| Crystal | Symmetry | Functional | Remark | Result | lab value |
|---|---|---|---|---|---|
| Rb4CdP2 | R-3m, no. 166 | SevenNet-0 (machine-learned potential) | - | elastic constant C44 6.08 GPa; Poisson's ratio (Hill average) 0.296; longitudinal speed of sound in a polycrystal 2.729 km/s; transverse speed of sound in a polycrystal 1.469 km/s; elastic Debye temperature 140.1 K | - |
| Na2SrMgBi2 | P-4m2 | DFT-PBEsol | - | elastic constant C44 4.79 GPa; Poisson's ratio (Hill average) 0.317; longitudinal speed of sound in a polycrystal 2.576 km/s; transverse speed of sound in a polycrystal 1.334 km/s; elastic Debye temperature 137.5 K | - |
| Rh5Co | P4/mmm | PET-OMat-S (machine-learned potential) | - | elastic constant C44 168.3 GPa; Poisson's ratio (Hill average) 0.221; longitudinal speed of sound in a polycrystal 5.662 km/s; transverse speed of sound in a polycrystal 3.387 km/s; elastic Debye temperature 468.0 K | - |
| PdAuAgIn | P4_2/mmc, no. 131 | SevenNet-0 (machine-learned potential) | - | elastic constant C44 19.73 GPa; Poisson's ratio (Hill average) 0.433; longitudinal speed of sound in a polycrystal 3.342 km/s; transverse speed of sound in a polycrystal 1.147 km/s; elastic Debye temperature 148.2 K | - |
| RhCu4 | I4/mmm, no. 139 | PET-MAD-S 1.6 (machine-learned potential) | - | elastic constant C44 98.29 GPa; Poisson's ratio (Hill average) 0.339; longitudinal speed of sound in a polycrystal 4.766 km/s; transverse speed of sound in a polycrystal 2.353 km/s; elastic Debye temperature 343.3 K | - |
| MgScCu | I4mm | PET-OMat-S (machine-learned potential) | - | elastic constant C44 43.07 GPa; Poisson's ratio (Hill average) 0.271; longitudinal speed of sound in a polycrystal 5.084 km/s; transverse speed of sound in a polycrystal 2.851 km/s; elastic Debye temperature 354.3 K | - |
| BeMgSn2As4 | I-42m, no. 121 | BEEF-vdW | - | elastic constant C44 39.11 GPa; Poisson's ratio (Hill average) 0.259; longitudinal speed of sound in a polycrystal 4.485 km/s; transverse speed of sound in a polycrystal 2.557 km/s; elastic Debye temperature 286.3 K | - |
| BaMgAgBi | F-43m | DFT-PBEsol | - | elastic constant C44 2.93 GPa; Poisson's ratio (Hill average) 0.418; longitudinal speed of sound in a polycrystal 2.607 km/s; transverse speed of sound in a polycrystal 0.976 km/s; elastic Debye temperature 108.0 K | - |
| SrIn2P2 | R-3m, no. 166 | PET-OMat-S (machine-learned potential) | - | elastic constant C44 22.77 GPa; Poisson's ratio (Hill average) 0.262; longitudinal speed of sound in a polycrystal 4.327 km/s; transverse speed of sound in a polycrystal 2.459 km/s; elastic Debye temperature 271.6 K | - |
| Zn2SnSe4 | I-4 | MACE-MPA-0 (machine-learned potential) | - | elastic constant C44 26.65 GPa; Poisson's ratio (Hill average) 0.259; longitudinal speed of sound in a polycrystal 3.466 km/s; transverse speed of sound in a polycrystal 1.978 km/s; elastic Debye temperature 218.7 K | - |
| K2NaZnF6 | I4/m, no. 87 | DFT (r2SCAN) | doubtful | elastic constant C44 19.14 GPa; Poisson's ratio (Hill average) 0.302; longitudinal speed of sound in a polycrystal 4.935 km/s; transverse speed of sound in a polycrystal 2.629 km/s; elastic Debye temperature 362.3 K | - |
| Ti4C2SbP | P-6m2, no. 187 | PET-OMAD-S (machine-learned potential) | - | elastic constant C44 125.4 GPa; Poisson's ratio (Hill average) 0.251; longitudinal speed of sound in a polycrystal 7.183 km/s; transverse speed of sound in a polycrystal 4.142 km/s; elastic Debye temperature 577.5 K | - |
| In5Ga2As7 | I-4m2, no. 119 | PET-OMAD-S (machine-learned potential) | - | elastic constant C44 35.55 GPa; Poisson's ratio (Hill average) 0.291; Vickers hardness (empirical estimate) 3.984 GPa; longitudinal speed of sound in a polycrystal 4.030 km/s; transverse speed of sound in a polycrystal 2.187 km/s; elastic Debye temperature 243.3 K | - |
| chalcopyrite CuGaSe2 | - | DFT (r2SCAN) | - | elastic constant C44 43.92 GPa; Poisson's ratio (Hill average) 0.299; longitudinal speed of sound in a polycrystal 4.519 km/s; transverse speed of sound in a polycrystal 2.419 km/s; elastic Debye temperature 287.8 K | Debye temperature 275 K (chalcopyrite) |
| HfZrTiSe6 | P312, no. 149 | rVV10 | - | elastic constant C44 11.50 GPa; Poisson's ratio (Hill average) 0.243 | - |
| MnIrTe | F-43m, no. 216 | hybrid DFT (HSE06) | - | elastic constant C44 36.75 GPa; largest spin moment on one atom 4.294 μB; Poisson's ratio (Hill average) 0.373; longitudinal speed of sound in a polycrystal 4.009 km/s; transverse speed of sound in a polycrystal 1.803 km/s; elastic Debye temperature 224.8 K | - |
| Be3CdZn2Se6 | P3m1 | PET-OMat-S (machine-learned potential) | - | elastic constant C44 24.45 GPa; Poisson's ratio (Hill average) 0.286; longitudinal speed of sound in a polycrystal 4.549 km/s; transverse speed of sound in a polycrystal 2.492 km/s; elastic Debye temperature 298.1 K | - |
| NbW | Fd-3m, no. 227 | DFT (r2SCAN) | - | elastic constant C44 55.44 GPa; Poisson's ratio (Hill average) 0.364; longitudinal speed of sound in a polycrystal 5.007 km/s; transverse speed of sound in a polycrystal 2.312 km/s; elastic Debye temperature 302.9 K | - |
| rhombohedral perovskite BiAlO3 | - | DFT-PBEsol | - | elastic constant C44 71.79 GPa; Poisson's ratio (Hill average) 0.257; longitudinal speed of sound in a polycrystal 5.407 km/s; transverse speed of sound in a polycrystal 3.091 km/s; elastic Debye temperature 459.9 K | - |
| Rb2CdF2I2 | I4/mmm | SevenNet-0 (machine-learned potential) | - | elastic constant C44 4.42 GPa; Poisson's ratio (Hill average) 0.270; longitudinal speed of sound in a polycrystal 2.319 km/s; transverse speed of sound in a polycrystal 1.301 km/s; elastic Debye temperature 137.1 K | - |
| NiSnO3 | R3c, no. 161 | PET-OMat-S (machine-learned potential) | not the ground state | elastic constant C44 88.50 GPa; Poisson's ratio (Hill average) 0.286; longitudinal speed of sound in a polycrystal 6.510 km/s; transverse speed of sound in a polycrystal 3.561 km/s; elastic Debye temperature 525.1 K | - |
| MgZn5O6 | P31m, no. 157 | rigid-ion Morse (force field) | - | elastic constant C44 42.37 GPa; Poisson's ratio (Hill average) 0.381; longitudinal speed of sound in a polycrystal 6.071 km/s; transverse speed of sound in a polycrystal 2.664 km/s; elastic Debye temperature 394.5 K | - |
| Fe3SnAl2 | P4/mmm, no. 123 | PET-OMat-S (machine-learned potential) | - | elastic constant C44 97.42 GPa; Poisson's ratio (Hill average) 0.282; longitudinal speed of sound in a polycrystal 6.018 km/s; transverse speed of sound in a polycrystal 3.313 km/s; elastic Debye temperature 467.7 K | - |
| HfNiCuIn | F-43m, no. 216 | DFT-PBEsol | - | elastic constant C44 86.66 GPa; Drude plasma energy (mean over directions) 3.874 eV; resistivity times mean free path, ρλ (mean over directions) 15.82 10⁻¹⁶ Ω m²; Poisson's ratio (Hill average) 0.329; longitudinal speed of sound in a polycrystal 4.507 km/s; transverse speed of sound in a polycrystal 2.276 km/s | - |